hafnon (hafnium silicate), Pd_Si center / DD-RSH-CAM (remark: less sure for a partly filled d or f shell; the carriers may be the host's own; a charge may not be stable) / (2+/+) charge transition level above the VBM 0.47 eV / (2+/+) charge transition level below the CBM 8.42 eV
wurtzite GaN in P63mc, As on N's site next to Ca on Ga's site, in its lowest form at each charge / HSE06 (remark: not checked against measurements) / defect relaxation volume in charge state +1 at EF = E_VBM 26.2 Å3 / relaxation volume in charge state +1 with the Fermi level at the conduction band minimum 32.3 Å3 / dE_f/dε_∥ ((001) biaxial strain, tension positive, charge state +1, EF = E_VBM) -463 meV/% / strain sensitivity of the defect formation energy under [100] uniaxial tensile stress, signed minimum over orientations (q = +1, Fermi level at VBM) -251 meV/% / max ∂E_form/∂ε for [100] uniaxial stress, tension positive, maximum taken over orientations, charge state q = +1, εF = VBM -31 meV/%
rock-salt AlN co-doped with 8.33 at.% Sr and 8.33 at.% Ge (cation basis), stress-free, one quasi-random Al40Sr4Ge4N48 cell / PBEsol (remark: not checked against measurements) / unit-cell dimension a 4.183 angstrom
hexagonal tungsten carbide in P-6m2, No. 187, In dissolved, rich limits set by the pure elements or spontaneous vacancies, ignoring other compounds / PBEsol on r2SCAN geometries (remark: the same calculation in r2SCAN missed its lab check; this route is in doubt) / equilibrium activation energy for diffusion by the C vacancy mechanism, relative to its most stable site (W-rich limit) 9.13 eV / equilibrium Ea for C-vacancy-assisted diffusion from the ground-state site, C-rich 10.60 eV
zincblende zinc sulphide in F-43m, No. 216, Ru_Zn center / r2SCAN (remark: this charge state isn't settled) / distance between Ru and its nearest neighbor S in the 0 charge state 2.32 angstrom / displacement of Ru from the lattice site in charge state 0 0.01 angstrom
adsorbate-free W(110), C atom (bonded to H and 2 C, and to 2 W of the surface) of intact adsorbed RuCp2, coverage 0.88 per nm² / RPBE ΔSCF on r2SCAN+rVV10 geometries (remark: not checked against measurements; partly dissociated, with a bond stretched by over 18%) / vacuum-referenced C 1s binding-energy shift (work function of the adsorbate-free surface added) vs. C bonded to H, 2 C and Ru in gas-phase bis(cyclopentadienyl)ruthenium -0.88 eV
single Rh adatom on the Os(0001) surface / PBEsol (remark: the same calculation in r2SCAN+rVV10 missed its lab check on barriers) / surface migration energy by the hopping mechanism, easiest direction 0.496 eV
amorphous phase of In-Ga-Zn-O with 10:1:1 cation stoichiometry, hydroxyl's O at an O vacancy holding two H (charge +2) / HSE06 ΔSCF on r2SCAN geometries (remark: a learned potential made the glass; some sites include a lasting rearrangement of the glass) / 1σ scatter in ΔEB(O 1s) over 7 sites 0.26 eV
amorphous ternary oxide containing indium and gallium in a mole ratio of 1 to 5, O atom (of a hydroxyl; neighbours Ga at 1.88 Å (which has 4 O), Ga at 1.89 Å (5 O); H at 1.043 Å; 1.04 Å from the defect) at interstitial H (charge +1; as a hydroxyl; nearest metals Ga at 2.3 Å, Ga at 2.6 Å, Ga at 2.8 Å, Ga at 2.8 Å and Ga at 2.8 Å) / r2SCAN with a full core hole (remark: such values missed their lab check; a learned potential made the glass) / shift in the O K-edge absorption threshold with respect to the same atom without the defect 1.98 eV / O K-edge XAS centroid shift vs. the same atom in the defect-free structure 1.17 eV
silicon dangling bond with two Si neighbors and one O neighbor, near the interface between Si(001) and HfSiO4, 0.6 Å into the Si from interface 2, the lower (001) face of Si against HfSiO4, total charge 0, reaction: Si-H + H′2 → Si-H′ + HH′ / HSE06 (remark: one path at one site in one model; this method missed its lab check) / activation barrier in the forward direction 2.02 eV / reverse reaction barrier 2.03 eV / energy of the final state relative to the initial state -0.01 eV
zincblende aluminum arsenide, Te_As–Be_Al pair, charge 0, C3v symmetry, local vibrational mode: the only one, 2-fold degenerate / RPBE at r2SCAN's lattice / harmonic frequency calculated in the 64-atom host supercell with one k-point 515 cm^-1
the aqueous half-reaction [VOF2(H2O)3] + H⁺ + e⁻ ⇌ [VF2(OH)(H2O)3] / r2SCAN-D4/SMD//B3LYP-D4 with no outer waters (remark: the same calculation in ωB97M-V/SMD missed its lab check; the method's mean absolute error on like measurements is 0.26 V) / standard half-cell reduction potential versus SHE -0.02 V
hexagonal La2O3 in P-3m1, Fe on La's site, charge +2, spin 7/2, about Cs symmetry, nucleus: Fe with 4 O at 1.91 Å, part of the defect and with the most spin / PBEsol on HSE06 geometries (remark: not a gapped ground state in this method) / spin-up minus spin-down electron count in the atom's Voronoi cell 3.926 electrons
ordered Hf0.5Zr0.5O2 in Pc, No. 7, V_O–Sc_Hf pair, polar orthorhombic phase, Hf and Zr in alternate (001) planes, charge +1, on the O site with 2 Hf at 2.04 to 2.13 Å and 1 Zr at 2.17 Å, atom: O with 1 Hf at 2.05 Å, 1 Sc at 2.13 Å and 1 Zr at 2.18 Å, 2.1 Å from the defect / HSE06 ΔSCF on r2SCAN geometries (remark: such values missed their lab check) / O 1s core-level shift relative to the same site in the perfect crystal 0.13 eV / ΔEB(O 1s) relative to the perfect-crystal O site average -0.11 eV
NH2O⁻-induced splitting of GeH3-SiH3 (SiGe model cluster) at its Ge–Si bond under aqueous conditions, 3 further explicit waters, etchant at 1 mol/L, direct path with no adduct / B3LYP-D4/C-PCM (remark: this method missed its lab check; ωB97M-V's barriers for Ge and SiGe are far above those from measured etch rates) / G(top) − G(bottom) at 25 °C for the two points that set the ωB97M-V barrier 129.1 kJ/mol
α-quartz silica, Ga_Si–Ga_Si pair, charge -1, spin 1/2, about C1 symmetry, nucleus: Ga with 4 O at 1.77 to 1.92 Å, part of the defect, 1.92 Å from the atom with the most spin / r2SCAN on HSE06 geometries / ⁶⁹Ga nuclear quadrupole coupling eQV_zz/h 37.6 MHz / spin-up minus spin-down electron count in the atom's Voronoi cell -0.008 electrons